First-principles data

r²SCAN+U run on quadruple perovskite CaCu₃Mn₄O₁₂ finished: nearest neighbours (Mn–O) = 1.90 Å, nearest neighbours (Cu–O) = 1.93 Å, nearest neighbours (Ca–O) = 2.54 Å